First-principles data

Calculations on the nickel nitride Ni2N (P4/mmm) with r²SCAN yield a ρ × λ (worst axis) of 10.5 ×10⁻¹⁶ Ω m².

Calculations on TaW2 (Cmcm) with r²SCAN yield a principal EFG component V_zz at the Ta site of -1.42 ×10²¹ V/m², a tantalum electric field gradient (EFG) asymmetry parameter of 0.95, a magnitude of the Ta quadrupole coupling constant of 109 MHz and a highest-frequency Ta NQR line of 21.0 MHz.

Calculations on intermetallic Y3In2Al2 (C2/m) with r²SCAN yield an electronic density of states at the Fermi level N(E_F) of 0.68 per eV per atom.

With r²SCAN, we obtain for Ba5Pd2AlO11 (Pnma) a Ba 5p orbital occupancy per atom of 5.9, an occupied Ba 5p band center relative to the Fermi level of -10.91 eV, a Pd 4d orbital occupancy per atom of 7.8, an occupied Pd 4d band center relative to the Fermi level of -4.11 eV, an Al 3p orbital occupancy per atom of 0.8 and an occupied Al 3p band center relative to the Fermi level of -3.06 eV.